crystal  case  theory  Hirshfeld spin density on the hydroxide ligand
gaseous GeF2(OH)  name: difluoro(hydroxo)germanium  ωB97X-D3(BJ)  0.15
gaseous GeCl2(OH)  name: dichloro(hydroxo)germanium  ωB97X-D3(BJ)  0.12